DFT results

PBEsol ΔSCF on r2SCAN+rVV10 geometries gives a surface Ru atom (bonded to 9 Ru, and to Zn of the adsorbate; 0.1 Å above the adsorbate-free surface's top heavy atom; one of 2 alike) beside intact adsorbed ZnMe2 on bare Ru(0001) surface (coverage = 0.99/nm2) (remark: its lab check passed, but had no case like this; at best metastable, as a reacted form is lower) a Ru 3d5/2 core-level binding energy relative to EF (calibrated against one experimental peak) of 279.75 eV and a Ru 3d5/2 core-level shift with respect to the substrate line of -0.24 eV.

RPBE ΔSCF on r2SCAN+rVV10 geometries gives a Ru atom (bonded to 8 C) of intact adsorbed RuCpEt(CO)2 on clean TiN(100) (coverage = 0.86/nm2) (remark: its lab check passed, but had no case like this; its calibration, in a metal, may not carry over; less sure for a transition metal in a compound) a Ru 3d5/2 core-level binding energy relative to EF (calibrated against one experimental peak) of 281.04 eV.

r2SCAN ΔSCF on r2SCAN+rVV10 geometries gives a Ru atom (in C8H10O2Ru; bonded to 6 C, and to 2 W of the surface) of the adsorbed product of the step Ru(dmbd)(CO)3 → Ru(dmbd)(CO)2* + CO* (dmbd = 2,3-dimethylbutadiene) on bare W(110) (coverage 0.88 per nm²) (remark: its lab check passed, but had no case like this; its calibration, in a metal, may not carry over; the product may have lower forms; less sure for a transition metal in a compound) a Ru 3d5/2 core-level binding energy relative to EF (calibrated against one experimental peak) of 280.33 eV.

PBEsol ΔSCF on r2SCAN+rVV10 geometries gives a Ru atom (in HORu; bonded to O, and to 2 O of the surface) of the adsorbed product of the step O-Ru(EtCp)* + H2O + H2O → O-Ru(OH)* + EtCpH + H2O (earlier: Ru(EtCp)(dmpd) binds at O-H and loses dmpd as Hdmpd; dmpd = 2,4-dimethylpentadienyl) on α-cristobalite SiO2(101) slab with single (Q3) silanols at a coverage of 4.9 nm⁻² (coverage = 0.61/nm2) (remark: its lab check passed, but had no case like this; its calibration, in a metal, may not carry over; the product may have lower forms; less sure, as electrons probably drifted into a level that the hole pulls down; about the mean of a spin-split line; functionals disagree widely; less sure for a transition metal in a compound) a binding energy Eb of the ruthenium 3d5/2 level with respect to the vacuum level of the surface without adsorbates (calibrated to one measured line) of 288.38 eV.

HSE06 ΔSCF on r2SCAN+rVV10 geometries gives a Ru atom (in a molecule with no bond to the surface; bonded to 10 C) of intact adsorbed Ru(EtCp)2 on β-Si3N4 (0001) with surface densities of 6.0 nm⁻² for NH2 and 6.0 nm⁻² for NH (coverage = 0.67/nm2) (remark: its lab check passed, but had no case like this; its calibration, in a metal, may not carry over; less sure for a transition metal in a compound) a binding energy Eb of the ruthenium 3d5/2 level with respect to the vacuum level of the surface without adsorbates (calibrated to one measured line) of 284.70 eV.

RPBE ΔSCF on r2SCAN+rVV10 geometries predicts that a Ru atom (bonded to 7 C, and to 3 Pd of the surface) of intact adsorbed Ru(EtCp)2 on bare Pd(111) surface (coverage = 0.95/nm2) (remark: its lab check passed, but had no case like this; partly dissociated, with a bond stretched by over 18%; its calibration, in a metal, may not carry over; less sure for a transition metal in a compound) has a Ru 3d5/2 core-level binding energy relative to EF (calibrated against one experimental peak) of 279.79 eV.